Calculated properties

compound, case, functional, remark, result
Ge vacancy near the pseudomorphic Si0.5Ge0.5/Si(001) interface, "0.7 Å into the Si0.5Ge0.5 from interface 1, at a site bonded to 1 Ge + 3 Si", HSE06 hybrid DFT, one site in one model; a nearby site is lower; a lower state of another sort isn't counted; includes a wider rearrangement of the stack; this method missed its lab check, transition level above valence band of Si0.5Ge0.5 (0/-1) 0.37 eV; transition level below conduction band of Si0.5Ge0.5 (0/-1) 0.36 eV; transition level above valence band of Si (0/-1) 0.88 eV; transition level below conduction band of Si (0/-1) 0.24 eV; transition level above valence band of Si0.5Ge0.5 (-1/-2) 0.48 eV; transition level below conduction band of Si0.5Ge0.5 (-1/-2) 0.25 eV
O vacancy near the interface of SiO2 on Si-strained Si0.5Ge0.5(001), "4.5 Å into the amorphous SiO2 from interface 2, at a site bonded to 2 Si", TASK, one site in one model; one charge is only metastable; the same calculation in HSE06 missed its lab check, transition level above valence band of Si0.5Ge0.5 (+1/0) -3.16 eV
Si dangling bond backed by two Si and one Ge near the interface of the HfO2/SiO2 stack on Si0.5Ge0.5(001) strained to Si, "0.6 Å into the Si0.5Ge0.5 from interface 4, the lower (001) face of Si0.5Ge0.5 against SiO2", TASK, one site in one model; the same calculation in HSE06 failed its lab check on Si and SiC, transition level above valence band of Si0.5Ge0.5 (0/-1) 0.22 eV